{"formula": "CH3CH2CH3_ads → CH3CHCH3_ads + H_ads on silicon-terminated TiSi2(111) with the C54 structure", "xc": "r2SCAN+rVV10//rev-vdW-DF2", "remark": "not checked against measurements", "ΔEr (each adsorbed species calculated separately) [eV]": 0.06}
{"formula": "amorphous In-Ga-Zn oxide (In:Ga:Zn = 1:1:2)", "case": "Zn atom (bonded to 3 O; 3.07 Å from the defect) at an O vacancy (charge +2; the missing O was bonded to 1 In and 2 Ga; nearest metals In at 2.2 Å, Ga at 3.0 Å, Ga at 3.0 Å, Zn at 3.1 Å and Ga at 3.4 Å)", "xc": "DFT-r2SCAN", "remark": "not checked against measurements; a learned potential made the glass; without the cell's charged background, about 0.2 eV higher per unit of positive charge; with the core hole its sign may differ", "Zn 1s BE shift (initial state only) vs. mean Zn BE of the defect-free film [eV]": 0.84, "initial-state Zn 1s core-level shift (CLS) from the same atom's binding energy in the pristine structure [eV]": 0.23}
{"formula": "two-atom system of uncharged Ge and Zr in free space", "case": "lowest electronic state found, relative to the separate atoms", "xc": "scalar-relativistic Hartree-Fock", "remark": "not checked against measurements", "potential energy of interaction with the atoms 0.3 Å apart [eV]": 8181.0, "potential energy of interaction with the atoms 0.35 Å apart [eV]": 5529.6, "potential energy of interaction with the atoms 0.4 Å apart [eV]": 3828.7, "potential energy of interaction with the atoms 0.45 Å apart [eV]": 2736.4, "potential energy of interaction with the atoms 0.5 Å apart [eV]": 2024.7, "potential energy of interaction with the atoms 0.6 Å apart [eV]": 1097.2}
{"formula": "filled skutterudite Co4Sb12Sn", "case": "r2SCAN structure", "xc": "r2SCAN + Boltzmann transport with a constant mean free path", "remark": "this method missed its lab check; the bands' parts of the mean Hall coefficient nearly cancel, so unequal scattering could change even its sign", "295 K Hall concentration (unsigned, from the mean Hall coefficient) [×10²² cm⁻³]": 1.51, "295 K Hall mobility per nm of MFP [cm²/(V s)]": 1.52}
{"formula": "a-In–Ga–Zn–O with cation ratio In:Ga:Zn = 2:2:1", "case": "O atom (bonded to 1 In, 1 Ga and 1 Zn; 2.95 Å from the defect) at interstitial H (charge -1; as a hydroxyl; nearest metals Zn at 2.2 Å, In at 2.5 Å, In at 2.6 Å, Ga at 2.7 Å and Zn at 2.7 Å)", "xc": "LAK on r2SCAN geometries", "remark": "such values missed their lab check; a learned potential made the glass; metals trap two of the electrons, and in HSE06 such forms are almost never as stable as charge +1; includes a lasting rearrangement of the glass", "¹⁷O NMR quadrupolar coupling parameter C_Q [MHz]": 3.98}
{"formula": "gas-phase dissociative electron attachment e⁻ + InMe3(NCMe) → InMe2(NCMe) + CH3⁻", "case": "NCMe: acetonitrile", "xc": "r2SCAN-D4//ωB97X-D3(BJ)", "remark": "not checked against measurements", "thermochemical reaction threshold ΔE(0 K) [eV]": 2.64}
{"formula": "two-atom system of uncharged Na and Bi in free space", "case": "lowest electronic state found, relative to the separate atoms", "xc": "scalar-relativistic r2SCAN", "remark": "not checked against measurements; lacks spin-orbit coupling, which matters here", "potential energy of interaction with the atoms 2.6 Å apart [eV]": -0.843}
{"formula": "Ge(001)-(2×1):H surface, apart from the reacting sites", "case": "reaction GeH4(g) → GeH3* + H* (dissociative adsorption; GeH3 goes to the Ge atom and H to the Sn atom) at the two atoms of one dimer (bare Ge and bare Sn), 2.56 nm² cell", "xc": "r2SCAN+rVV10", "remark": "other bonds change too; the product isn't quite the equation's", "zero-point correction to ΔE_rxn, from the separated reactants to the product [eV]": -0.05}
{"formula": "amorphous InGaZnO4 quenched at 3 K/ps", "case": "O atom (bonded to 1 In, 1 Ga and 2 Zn at 1.86 to 2.17 Å) (the higher in coupling of 2 such), defect-free, quenched sample 1", "xc": "r2SCAN with semicore states", "remark": "such values missed their lab check; a learned potential made the glass", "¹⁷O NMR quadrupolar coupling parameter C_Q [MHz]": 2.82}
{"formula": "amorphous Si3N4 with 4.3 NH2 and 4.3 NH per nm²", "case": "tricarbonyl(cycloheptatriene)molybdenum adsorbed on a full inhibitor layer of butanal (bound by butanal → C4H8O*; 0.9 per nm²), 1.16 nm² cell", "xc": "transition-state theory on optB88-vdW//r2SCAN+rVV10", "remark": "not checked against measurements; one patch of a glass that a learned potential made; the slab has a lower form; with estimated vibrations", "Arrhenius E_des for intact molecular desorption at 250 °C [eV]": 0.98, "log10 of the first-order rate constant for molecular desorption in s⁻¹ at 150 °C": 6.2, "log10 of the first-order rate constant for molecular desorption in s⁻¹ at 250 °C": 8.5, "log10 of the first-order rate constant for molecular desorption in s⁻¹ at 350 °C": 10.0}
{"formula": "L12 HfIr3", "xc": "DFT-HSE06", "remark": "not checked against measurements", "ρ₀ × λ, isotropic constant electron mean free path [×10⁻¹⁶ Ω m²]": 9.62}
{"formula": "V_Si near the fully strained Si0.5Ge0.5/Si(001) heterointerface", "case": "4.9 Å into the Si0.5Ge0.5 from interface 1, at a site bonded to 2 Ge + 2 Si", "xc": "DFT-HSE06", "remark": "one site in one model; this method missed its lab check", "effective electron correlation energy, U_eff, of the defect in charge state -1 [eV]": 0.24}